First-principles data

Task: estimate the DFT-r2SCAN result for Ge4Ni4Y3 (Immm).
Answer: density of states within about 0.4 eV of the Fermi level 0.555 states/eV per atom

Q: What does DFT-r2SCAN give for CdSn3Se4 (R-3m) (remark: doubtful: the gap is so narrow that the bands may be crossed or inverted)?
A: The theoretical band gap is 0.1 eV.

Q: What does PET-OMat-S (machine-learned potential) give for CuFe3Si4 (R3)?
A: The formation energy is -0.4 eV per atom.

Q: What does DFT-r2SCAN give for Al3In3P2N3Sb (Pmm2) (+1% biaxial strain in the (100) plane)?
A: The theoretical band gap is 0.0 eV.

Task: estimate the DFT-HSE06 result for strontium sulfide (SrS) (Pm-3m) (pressurized to 1.5 GPa).
Answer: mean electron effective mass 0.35 electron masses

Q: What does DFT-HSE06 give for Ag2Ca2In7La (R-3m)?
A: The theoretical band gap is 0.0 eV.

Task: estimate the MS0 result for BiRhSe (P213) ((111)-plane biaxial strain: +3%).
Answer: theoretical smallest direct gap 0.758 eV

Q: What does PET-OMat-S (machine-learned potential) give for ε-FeSi (P213)?
A: The volume is 11 Å³ per atom.

Q: What does DFT-HSE06 give for SnGeSi4 (P-3m1) (remark: doubtful: it includes the strain energy of another functional's geometry)?
A: The formation energy is 0.1 eV per atom.

Q: What does DFT-r2SCAN give for ordered In0.4Al0.6N (R3m)?
A: The theoretical band gap is 1.0 eV.

Task: estimate the DFT-r2SCAN result for Zr4AuC2As (P-6m2) (on the lattice of Ti4AuC2As).
Answer: density of states within about 0.2 eV of the Fermi level 0.443 states/eV per atom

Task: estimate the DFT-PBEsol result for AlNb6Pb (Pm-3) (remark: without LO-TO splitting).
Answer: highest zone-center phonon frequency 274 cm⁻¹

Task: estimate the DFT (LDA) result for AlNiPb (F-43m).
Answer: volume 18 Å³ per atom

Task: estimate the DFT-r2SCAN result for Ga2La3Li2 (C2/m).
Answer: density 5.192 g/cm³, mean distance to the nearest neighbour 2.912 Å, lattice constant a 11.29 Å, lattice constant b 4.852 Å, lattice constant c 6.708 Å and β of the conventional cell 97.20 °

Task: estimate the rMS-RPBEl result for AgNi4Sn (F-43m).
Answer: formation energy 0.0 eV per atom

Task: estimate the DFT (LDA) result for CGe6Si5 (P3m1) (remark: doubtful: it includes the strain energy of another functional's geometry).
Answer: formation energy 0.2 eV per atom

When unstrained Cu2SnTe3 (phase not stated) is measured, the density is 6.31 g/cm³ (X-ray).
Task: estimate the DFT-r2SCAN result for Cu2SnTe3 (Cc) (-1% uniaxial strain along [001]).
Answer: lattice constant a 7.494 Å, lattice constant b 13.02 Å, lattice constant c 7.440 Å, density 6.083 g/cm³, mean distance to the nearest neighbour 2.603 Å and shortest distance from Te to its first shell of neighbours 2.560 Å

Task: estimate the r²SCAN+D3(BJ) result for Ga7InSSe7 (P3m1) (pressurized to 1.5 GPa).
Answer: change in volume -4.262 %

Task: estimate the MACE-MPA-0 (machine-learned potential) result for GePt3Sc (P4mm).
Answer: shear modulus (Hill average) 42.64 GPa, Young's modulus (Hill average) 113.8 GPa, elastic constant C11 169.2 GPa, elastic constant C12 101.4 GPa, elastic constant C13 76.70 GPa and elastic constant C33 184.9 GPa

Task: estimate the PET-OMat-S (machine-learned potential) result for Mg4S2Se3Sn (R-3m).
Answer: formation energy -1.1 eV per atom

Task: estimate the DFT-r2SCAN result for AsB4NP2 (Pmm2).
Answer: volume 11 Å³ per atom

Task: estimate the DFT-HSE06 result for AlIn4P4Sb (Imm2) ((001)-plane biaxial strain: -1.5%).
Answer: onset of strong absorption (10 per μm) 2.608 eV, reflectance at 589 nm 30.21 %, refractive index at 589 nm 3.421, refractive index at 193 nm 1.464 and extinction coefficient at 193 nm 2.671

Task: estimate the revTPSS result for RbAlAsH (P63mc).
Answer: mean electron effective mass 0.39 electron masses

Q: What does DFT (LDA) give for MoN2Zr (P4/mmm) (remark: doubtful)?
A: The mean Fermi velocity is 5.040 10⁵ m/s.

Task: estimate the DFT (LDA) result for Mg2NiO3 (Immm) (remark: doubtful: it includes the strain energy of another functional's geometry).
Answer: formation energy -2.5 eV per atom

Task: estimate the DFT-PBEsol result for In9Mn3Y (C2/m).
Answer: volume 21 Å³ per atom

Task: estimate the LAK result for CuRhSnTi (F-43m).
Answer: volume 16 Å³ per atom

Q: What does DFT-HSE06 give for AlNaS2 (R3m)?
A: The theoretical smallest direct gap is 3.730 eV and the median energy of the optical transitions is 7.818 eV.

Task: estimate the r²SCAN+rVV10 result for MoSe2Te4Ti2 (P3m1).
Answer: volume 26 Å³ per atom

Task: estimate the DFT-HSE06 result for InSiTi2 (P4/mmm) (lattice parameters set to Ti2InGa values).
Answer: theoretical band gap 0.0 eV

Q: What does HSEsol give for P3Sb (R3)?
A: The onset of strong absorption (10 per μm) is 1.542 eV, the reflectance at 589 nm is 48.05 %, the refractive index at 589 nm is 4.932, the extinction coefficient at 589 nm is 1.670, the refractive index at 193 nm is 1.547 and the extinction coefficient at 193 nm is 2.738.

Task: estimate the DFT-r2SCAN result for GaHfNi (P-62m) (+2% [0001] uniaxial strain).
Answer: lattice constant a 6.766 Å, lattice constant c 3.442 Å, density 11.21 g/cm³, mean distance to the nearest neighbour 2.551 Å, shortest distance from Ga to its first shell of neighbours 2.456 Å and longest distance from Ga to its first shell of neighbours 2.545 Å